Calculated properties

With r2SCAN, we obtain for substitutional Mg on the Ni site (Mg_Ni) in Ni2Si (space group Pnma, orthorhombic) (the lowest of the inequivalent sites, rich limits set by the pure elements or spontaneous vacancies, ignoring other compounds) (remark: not checked against measurements) a defect formation energy of dissolved Mg, Ni-rich chemical potentials, bulk Mg reference of 1.21 eV and a defect formation energy of dissolved Mg, Si-rich chemical potentials, bulk Mg reference of 0.42 eV.
Calculations on the etch step (*N)2TiF2 + HF(g) → (*N)TiF3 + *NH (HF breaking the Ti-N back bond; once the site has reacted with 1 HF; Ti in place of the reacting Si atom; the site also has a dative bond to *NH2) on β-Si3N4(0001) with 6.0 NH2 and 6.0 NH per nm² (1.50 nm² cell) with RPBE//r²SCAN+rVV10 (remark: not checked against measurements) yield an E_ads of the reactant (negative if bound) of -0.56 eV.
Calculations on interstitial He in Co (space group P63/mmc) (ferromagnetic, another low site, He next to 4 Co, 1.39 Å from the nearest ideal Co site) with RPBE (remark: not checked against measurements) yield an energy relative to RPBE's most stable site (He next to 3 Co), without zero-point energy of 0.06 eV.
With r²SCAN+rVV10, we obtain for a Na monomer on bare TaC(100) (remark: this method missed its lab check on barriers; the program warned about an electronic state) a minimum activation energy for surface diffusion by hopping of 0.120 eV.
Calculations on Nb on W's site beside P on Se's site in free-standing monolayer 2H-WSe2 with HSE06 (remark: the spin is unsure; such sites, shapes and spins missed their lab check) yield a total spin moment, charge state 0 of 2 Bohr magnetons.
Calculations on a complex of substitutional In on the Ga site and an O monovacancy (In_Ga–V_O) in β-Ga2O3 (space group C2/m, monoclinic) (charge +1, spin 1/2, on the Ga site with 4 O at a mean 1.84 Å and the O site with 3 Ga at a mean 1.91 Å, about Cs symmetry, nucleus: O with 3 Ga at 1.84 to 1.97 Å, 3.05 Å from the atom with the most spin, mean of 2 alike) with HSE06 (remark: this charge is never the stable one) yield a p-orbital spin population in the atom's PAW sphere of 0.017 electrons.
With r²SCAN on HSE06 geometries, we obtain for substitutional Ru (Ru_C) in diamond (C) (charge -1, spin 1/2, about C3v symmetry) a sum of C atomic spin populations of 0.74 electrons and a sum of Ru atomic spin populations of 0.26 electrons.
With HSE06-D3(BJ)//r²SCAN+rVV10 with a ωB97M-V cluster correction, we obtain for the etch step (*Si)2(*SiF)SiF + NF3(g) → (*Si)(*SiF)SiF2 + *Si(NF2) (NF3 breaking the Si-Si back bond) on Si(100)-(2×1):F with one F per dimer atom (1.18 nm² cell) (remark: not checked against measurements) an E_ads of the reactant (negative if bound) of -0.15 eV.
Calculations on a Pd monomer on bare GaAs(110) with transition-state theory on r²SCAN+rVV10 (remark: this method missed its lab check on barriers; it lies within the top layers, so is no ordinary adatom; the saddle lies beneath the surface) yield a Γ_hop per path in the second easiest direction at 25 °C of 6.4e-07 s⁻¹, a Γ_hop per path in the second easiest direction at 100 °C of 0.0031 s⁻¹, a Γ_hop per path in the second easiest direction at 250 °C of 48 s⁻¹ and a Γ_hop per path in the second easiest direction at 400 °C of 10000 s⁻¹.
Calculations on interstitial C next to a vacancy of Ru in Ru2Si (space group Pnma) (vacancy on the 4c Ru site whose nearest neighbor is Si at 2.45 Å) with r2SCAN (remark: not checked against measurements) yield a relative formation energy of C (most stable site = 0) under extreme Ru-rich conditions, at which a native defect forms at no energy cost of 1.36 eV, a relative formation energy of C (most stable site = 0) under extreme Si-rich conditions, at which a native defect forms at no energy cost of 0.67 eV and a relative formation energy of C (most stable site = 0) at chemical potentials midway between the two limits of 1.01 eV.
Calculations on a Ga atom (neighbours O at 1.83, 1.83 and 1.86 Å; H at 1.63 Å; nearest metal Zn at 3.07 Å; 1.63 Å from the defect) at interstitial H (charge -1; as H on metal; nearest metals Ga at 1.6 Å, Zn at 1.8 Å, Ga at 3.0 Å, Ga at 3.1 Å and Ga at 3.2 Å) in amorphous Ga-Zn mixed oxide with a molar Ga-to-Zn ratio of 2:1 with LAK ΔSCF on r²SCAN geometries (remark: not checked against measurements; a learned potential made the glass; usually not the lowest form at this charge; includes a lasting rearrangement of the glass; without the cell's charged background, about 0.2 eV higher per unit of positive charge) yield a Ga 2p XPS binding energy shift vs. the mean over Ga atoms in the defect-free film of 0.04 eV.
With RPBE//rev-vdW-DF2, we obtain for the reaction N2H4* → 2 NH2* on Ir(211) precovered with 1.6 (EtCp) per nm² (1.82 nm² cell) (remark: not checked against measurements) a reaction energy for separately adsorbed reactants and products of -2.50 eV.
Calculations on the dissociation of adsorbed HCOOH into HCOO* and H* on Rh(211) bearing 1.7 hexafluoroacetylacetonate per nm² (1.78 nm² cell, hfac: hexafluoroacetylacetonate) with RPBE//rev-vdW-DF2 (remark: the layer has a lower arrangement that the search missed; the search may have missed a lower arrangement of the layer; the clean surface's cell may differ in width) yield a transition-state destabilization relative to the clean surface, both energies referenced to the gas (positive = less stable) of 0.21 eV.
With r2SCAN, we obtain for the 16 O atoms (those within 4 Å of the defect) at an O vacancy with one H 2.7 Å away (charge -1; as H on metal; the missing O was bonded to 3 In; the metals nearest to the vacant site are Ga at 1.6 Å, In at 2.1 Å, In at 2.1 Å, In at 2.2 Å and In at 3.9 Å) in amorphous In-Ga-Zn oxide (In:Ga:Zn = 10:1:1) (remark: not checked against measurements; a learned potential made the glass; it may ionize in a larger cell; metals trap two of the electrons, and in HSE06 such forms are almost never as stable as charge +1; without the cell's charged background, about 0.2 eV higher per unit of positive charge) a site-averaged initial-state O 1s CLBE shift relative to the same sites without the defect of 0.06 eV.
With r2SCAN, we obtain for a complex of substitutional N and substitutional N (N_Ge–N_Ge) in Ge (at the measured lattice, charge 0, D3d symmetry, local vibrational mode: the 3rd highest of 3) (remark: a nearby empty level may soften the modes too much; the cell may be too small) a ¹⁴N → ¹⁵N isotope shift of the harmonic frequency with both defect N atoms substituted of -4.5 1/cm.
With HSE06 on r²SCAN+rVV10 geometries, we obtain for a 180° domain wall on the (010) plane of Pca2_1 HfO2 (with the tetragonal pattern reversed and the polar layers in register, which is locally Pbca, strained across the polar axis by 0% along a and -1.5% along b) (remark: not checked against measurements) a domain wall energy density of -38.1 mJ/m².
Calculations on one Xe atom in hydrogenated amorphous silicon, with 10% H (modelled as H12Si108) (at one cell's bottleneck, in a ring of 12 Si atoms, centred 2.44 Å from the nearest atom of the undisturbed glass, closest contact Xe to Si 2.78 Å) with PBE0-D3(BJ) on r²SCAN+rVV10 geometries (remark: not checked against measurements; a learned potential made the glass; one of the path's saddles is unconfirmed, so the barrier may be too low; a lower path may be missing) yield an activation energy for permeation, from the gas phase to the top of the easiest path through the glass of 5.86 eV and an ETS − E_min for diffusion (TS: highest point of the easiest path through the glass, min: lowest-energy site) of 6.23 eV.
With ωB97M-V/SMD//B3LYP-D4 with 12 explicit outer waters and a learned potential's vibrations, we obtain for the aqueous conversion of [Cu(C2H2N3)(C2H3N3)(H2O)3]⁺ (square pyramidal, doublet, ligand bound by 2 ring N, protonated at ring N) to [Cu(C2H2N3)(C2H3N3)(H2O)4]⁺ (octahedral, doublet, ligand bound by 2 ring N, protonated at ring N) (balanced by liquid water; ligand, in any protonation state: 1,2,4-triazole) (remark: not checked against measurements; unsure by about 10 kJ/mol) a ΔG° at 25 °C of 8.0 kJ mol⁻¹.
With HISS, we obtain for O interstitial close to the Si(111)/SiO2 interface (0.7 Å into the Si from interface 2, bonded to 2 Si at charge 0, bonded to 2 Si at charge -2, Fermi level at the VBM of Si, against O2 molecules) (remark: one site in one model; its rebonding leaves an atom further out short of a bond; its depth differs with its charge; not checked against measurements) an E_form(q = -1) of 0.27 eV and an E_form(q = -2) of 1.98 eV.
Calculations on a Cl atom (in Cl3HSW; bonded to W; accepting 2 H bonds from O; one of 3 alike) of the adsorbed product of the step O-WCl4* + H2S → O-WCl3(SH)* + HCl (earlier: WCl5 binds at O-H and loses Cl as HCl) on α-cristobalite SiO2(101) surface with 4.9 single silanol groups per nm² (coverage 0.61 per nm²) with PBEsol ΔSCF on r²SCAN+rVV10 geometries (remark: its lab check passed, but had no case like this; the product may have lower forms) yield a binding energy Eb of the chlorine 2p3/2 level with respect to the vacuum level of the surface without adsorbates (calibrated to one measured line) of 205.18 eV.
Calculations on substitutional Ge on the Y site (Ge_Y) in cubic Y2O3 (space group Ia-3, cubic) (on the Y site with 6 O neighbours at a mean 2.28 Å, net spin 0 μB at charge +1 and 1 μB at charge 0) with r2SCAN (remark: one charge is never the lowest (negative U); from an extrapolated curve; such values missed their lab check) yield a ΔE_rel at q = 0, initial geometry q = +1 of 1.65 eV.
With ωB97M-V/C-PCM//B3LYP-D4, we obtain for aqueous-phase scission of the aluminum–nitrogen bond in Al(OH)2(H2O)-NH2 (a molecular model for AlN) by HBr (3 further explicit waters, etchant at 1 mol/L, its parts already together, a path on which the metal first binds the new group) (remark: this method missed its lab check; includes the metal's uptake of water; the metal may hold too few waters) a relative Gibbs energy of the pre-reactive complex (25 °C, separated reactants as zero) of -32.2 kJ mol⁻¹, a free energy of TS1 (Al–Br formation with H transfer) relative to the isolated reactants at 25 °C of -16.3 kJ mol⁻¹, a relative Gibbs energy ΔG of the intermediate (bond uncleaved, incoming non-water group bound to the metal, 25 °C, separated reactants as zero) of -19.2 kJ mol⁻¹, a relative free energy of TS2 at 25 °C (Al-N cleavage, separated reactants taken as zero) of 23.9 kJ mol⁻¹ and a relative Gibbs energy of the post-reaction complex (25 °C, separated reactants as zero) of -30.9 kJ mol⁻¹.
Calculations on F on O's site next to Y on Ti's site in anatase TiO2 (space group I41/amd) (charge +1, spin 1/2, about C2v symmetry, nucleus: Ti with 6 O at 1.82 to 2.14 Å, 2.14 Å from the atom with the most spin, mean of 2 alike) with PBEsol on HSE06 geometries (remark: a lower, rearranged state exists) yield an A_iso(⁴⁷Ti) of 2.33 MHz, a dipolar hyperfine constant T for ⁴⁷Ti (A∥ = a_iso + 2T) of -0.09 MHz, a ⁴⁷Ti QCC of 25.1 MHz and a site spin magnetisation (Voronoi-cell integration) of -0.019 electrons.
With r²SCAN+rVV10, we obtain for Al0.75Sc0.25N (wurtzite), Zn content 4.17% and Zr content 4.17% of cation sites (stress-free, one quasi-random Al32Sc12Zr2Zn2N48 cell, uniform polarization reversal through the layered hexagonal structure) a mean anion displacement between the two polarization states, relative to the cations of 1.074 angstrom and an effective anion charge averaged over the switching path of -3.01 e.